First-principles data

r2SCAN+rVV10 predicts that the reaction SnH4(g) → SnH3* + H* (dissociative adsorption) at two neighbouring rebonded atoms at a step's foot (bare Si and bare Si) on adsorbate-free Si(001)-2×1 with SB steps in the rebonded configuration (4.73 nm² supercell) (remark: a structure isn't fully relaxed; the steps were kept buckled, though a level form with spins is lower in some methods) has a length of the new Sn-Si bond in the product of 2.57 Å and a length of the new H-Si bond in the product of 1.49 Å.